Simulation summary

Task: estimate the Boltzmann equation in r2SCAN+U result for Cu2ScO4 (space group C2/c).
Answer: share of the lattice thermal conductivity that is tunnelling between modes in r2SCAN+U at 300 K 3 % and mean width of the phonons, as a share of their frequency, in r2SCAN+U at 300 K 1.1 %

Q: What does r2SCAN+rVV10 give for LiSbO2 (space group Pbcn)?
A: The volume is 15 Å³ per atom.

Task: estimate the DFT-r2SCAN result for CdGa2SiP4 (space group I-42m).
Answer: bulk modulus 85 GPa

Task: estimate the r2SCAN+U result for BiNiO3 (space group R3).
Answer: volume 12 Å³ per atom

Q: What does DFT-HSE06 give for Li5NbO5 (space group C2/m)?
A: The lattice thermal conductivity in its best direction at 300 K by the Boltzmann equation in HSE06 is 5.36 W/(m K).

Q: What does DFT-r2SCAN give for ZrTiIr4Zn2 (space group P4/mmm)?
A: The bulk modulus is 233 GPa.

Task: estimate the r2SCAN+rVV10 result for the (1 1 6) surface plane of InAl2BiSb2 (space group I-4m2).
Answer: ionization potential 4.8 eV

Q: What does DFT-r2SCAN give for Pt2P2HS2Cl (space group Pc)?
A: The net moment is 0.0 μB per atom.

Task: estimate the r2SCAN0, of the electrons alone, at long wavelengths result for K2Hf3O6(O2) (space group Pmmn).
Answer: birefringence 0.072 and refractive index 1.639

Q: What does r2SCAN+rVV10 give for the (10-10) surface plane of 1T-MoS2 (space group P-3m1) (remark: perhaps lowered by a distortion)?
A: The surface energy is 0.3 J/m².

Task: estimate the Boltzmann equation in PET-MAD, on a structure that the potential relaxed and DFT didn't result for IrPTe (space group Pmn2_1) (temperature: 300).
Answer: share of the lattice thermal conductivity that is tunnelling between modes at 300 K by the Boltzmann equation in a learned potential 0.05 %, share of the heat-carrying phonons' scattering that is by four-phonon collisions at 300 K by the Boltzmann equation in a learned potential 3.8 %, free path beyond which half of the heat is carried at 300 K by the Boltzmann equation in a learned potential 132.5 nm, lattice thermal conductivity along a at 300 K by the Boltzmann equation in a learned potential 44.95 W/(m K), lattice thermal conductivity along b at 300 K by the Boltzmann equation in a learned potential 30.85 W/(m K) and lattice thermal conductivity along c at 300 K by the Boltzmann equation in a learned potential 37.35 W/(m K)

Q: What does DFT-r2SCAN give for the (0001) surface plane of Na2Pt3Sb (space group P6_3/mmc)?
A: The work function is 3.4 eV.

Task: estimate the DFT-r2SCAN result for Ta2Fe4GaAl (space group P4/mmm) (temperature: 300).
Answer: lattice thermal conductivity in its best direction at 300 K by the Boltzmann equation in r2SCAN 24.39 W/(m K), mean lattice thermal conductivity with one isotope of each element at 300 K by the Boltzmann equation in r2SCAN 24.98 W/(m K), share of the heat-carrying phonons' scattering that is by four-phonon collisions at 300 K by the Boltzmann equation in r2SCAN 1.7 %, free path beyond which half of the heat is carried at 300 K by the Boltzmann equation in r2SCAN 115.7 nm, lattice thermal conductivity along a at 300 K by the Boltzmann equation in r2SCAN 24.39 W/(m K) and lattice thermal conductivity along b at 300 K by the Boltzmann equation in r2SCAN 24.39 W/(m K)

Q: What does HSE06 with independent particles give for MnAl3Sb3Se (space group R3m) (wavelength: 248)?
A: The absorption coefficient at 248 nm on HSE06's bands is 138.17 per μm and the electronic permittivity by independent particles on HSE06's bands is 8.29.

Task: estimate the an independent-particle absorption spectrum (r2SCAN, shifted to HSE06's gap) result for Ga5As5H5I2BrCl2 (space group Pmn2_1).
Answer: calculated height of the onset of absorption above the band gap 0.30 eV, birefringence at 589 nm 0.310 and refractive index at 589 nm 2.46

Task: estimate the Boltzmann equation in PET-MAD, on a structure that the potential relaxed and DFT didn't result for CsBe2I5 (space group P31m) (temperature: 300).
Answer: mean lattice thermal conductivity at 300 K by the Boltzmann equation in a learned potential 0.52 W/(m K), lattice thermal conductivity in its best direction at 300 K by the Boltzmann equation in a learned potential 0.68 W/(m K), lattice thermal conductivity in its worst direction at 300 K by the Boltzmann equation in a learned potential 0.21 W/(m K), ratio of the best direction's lattice thermal conductivity to the worst's at 300 K by the Boltzmann equation in a learned potential 3.16, mean lattice thermal conductivity with one isotope of each element at 300 K by the Boltzmann equation in a learned potential 0.52 W/(m K) and mean width of the phonons, as a share of their frequency, at 300 K by the Boltzmann equation in a learned potential 4.10 %